Calculated properties

With r2SCAN+D3(BJ), we obtain for ordered MgSn0.5Si0.5N2 in No. 121 (remark: without LO-TO splitting) a highest Γ-point phonon frequency of 791 cm-1. With DFT-PBEsol, we obtain for Ba4P2IBr in P2/m (remark: without LO-TO splitting) a highest Γ-point phonon frequency of 224 cm-1. With DFT (r2SCAN), we obtain for WSi in P4/nmm (-1% uniaxial strain along [100]) (remark: without LO-TO splitting) a highest Γ-point phonon frequency of 391 cm-1. With PET-OMAD-S+D3(BJ) (machine-learned potential), we obtain for Br2 Cd1 in No. 156 (remark: without LO-TO splitting) a highest Γ-point phonon frequency of 185 cm-1. Calculations on Ca2 O6 Ru1 Sc1 in No. 225 with HSEsol (remark: not the ground state; without LO-TO splitting) yield a highest Γ-point phonon frequency of 916 cm-1. Calculations on BeAg2Br4 in I-42m with GFN1-xTB (tight binding) (remark: without LO-TO splitting) yield a highest Γ-point phonon frequency of 523 cm-1. With PET-MAD-S 1.6 (machine-learned potential), we obtain for N1 W2 in No. 194 (remark: without LO-TO splitting) a highest Γ-point phonon frequency of 527 cm-1. Calculations on Mg4SeTe3 in I-42m (-1.6% biaxial strain in the (001) plane) with DFT (r2SCAN) (remark: without LO-TO splitting) yield a highest Γ-point phonon frequency of 303 cm-1. With DFT (r2SCAN), we obtain for LaAgSeTe in R-3m (remark: without LO-TO splitting) a highest Γ-point phonon frequency of 174 cm-1. Calculations on ordered ZnGe0.5Si0.5N2 in No. 121 (-2% axial strain in the [001] direction) with DFT-PBEsol (remark: without LO-TO splitting) yield a highest Γ-point phonon frequency of 780 cm-1. Calculations on S2 Se4 Ti2 Zr1 in No. 12 with rVV10 (remark: without LO-TO splitting) yield a highest Γ-point phonon frequency of 326 cm-1. Calculations on C1 N2 V6 in No. 162 with SevenNet-0 (machine-learned potential) (remark: without LO-TO splitting) yield a highest Γ-point phonon frequency of 579 cm-1. Calculations on Ge1 Mg1 N2 in No. 122 with SG4 (remark: without LO-TO splitting) yield a highest Γ-point phonon frequency of 740 cm-1. Calculations on As1 Ga2 In1 P2 in No. 119 with DFT-PBEsol (remark: without LO-TO splitting) yield a highest Γ-point phonon frequency of 348 cm-1. With DFT (r2SCAN), we obtain for As1 Ca1 Cl1 Sr1 in No. 160 (remark: without LO-TO splitting) a highest Γ-point phonon frequency of 210 cm-1. Calculations on In2TaNbO8 in P2 (-0.75% biaxial strain in the (010) plane) with DFT (r2SCAN) (remark: without LO-TO splitting) yield a highest Γ-point phonon frequency of 821 cm-1. Calculations on Li1 Mo1 Na1 S4 in No. 82 with DFT-PBEsol (remark: without LO-TO splitting) yield a highest Γ-point phonon frequency of 475 cm-1. With rVV10, we obtain for Na2HfI6 in R-3 (remark: without LO-TO splitting) a highest Γ-point phonon frequency of 160 cm-1. With hybrid DFT (HSE06), we obtain for ordered SrAgP0.5As0.5 in No. 187 (at 3 GPa) (remark: without LO-TO splitting) a highest Γ-point phonon frequency of 240 cm-1. Calculations on Al5 In1 P6 in No. 146 (cell parameters taken from InGa5P6) with DFT (r2SCAN) (remark: without LO-TO splitting) yield a highest Γ-point phonon frequency of 451 cm-1. With BLYP+D3(BJ)-ATM, we obtain for BeZn3Te4 in P-43m (+3% biaxial strain in the (001) plane) (remark: without LO-TO splitting) a highest Γ-point phonon frequency of 413 cm-1. Calculations on Ag3 Cu1 Ti2 in No. 187 (under biaxial strain of -1.5% in the (11-20) plane) with DFT-PBEsol (remark: without LO-TO splitting) yield a highest Γ-point phonon frequency of 249 cm-1. With DFT (LDA), we obtain for Ag1 Ga1 Ge1 S4 in No. 82 (remark: without LO-TO splitting) a highest Γ-point phonon frequency of 383 cm-1. Calculations on Ag1 Ga1 Sr1 Zn2 in No. 107 with DFT-PBEsol (remark: without LO-TO splitting) yield a highest Γ-point phonon frequency of 190 cm-1. With MACE-MPA-0 (machine-learned potential), we obtain for Ca1 Cl1 O6 Tl1 in No. 149 (remark: without LO-TO splitting) a highest Γ-point phonon frequency of 618 cm-1. With HSEsol, we obtain for Au1 Fe2 Pd3 in No. 123 (remark: without LO-TO splitting) a highest Γ-point phonon frequency of 254 cm-1. With SevenNet-0 (machine-learned potential), we obtain for ordered Mg0.4Cd0.6Se0.6Te0.4 in No. 160 (uniaxially strained by -3.6% along [0001], zero transverse strain) (remark: without LO-TO splitting) a highest Γ-point phonon frequency of 294 cm-1. With DFT (r2SCAN), we obtain for Cu3 Mg2 Ni1 in No. 164 (cell parameters taken from NiCu3Al2) (remark: without LO-TO splitting) a highest Γ-point phonon frequency of 343 cm-1. With DFT-PBEsol, we obtain for Hg2 Mg3 S6 Zn1 in No. 156 (cell parameters taken from Cd3Hg2ZnS6) (remark: without LO-TO splitting) a highest Γ-point phonon frequency of 371 cm-1. With DFT (r2SCAN), we obtain for ZnBi2SnO6 in R3 (remark: without LO-TO splitting) a highest Γ-point phonon frequency of 640 cm-1. With PET-MAD-S 1.6 (machine-learned potential), we obtain for Al1 As1 Ga5 N5 in No. 156 (remark: without LO-TO splitting) a highest Γ-point phonon frequency of 776 cm-1. With DFT-PBEsol, we obtain for Ag1 Ga1 Ni1 Sr1 in No. 160 (cell parameters taken from SrNiCuGa) (remark: without LO-TO splitting) a highest Γ-point phonon frequency of 247 cm-1.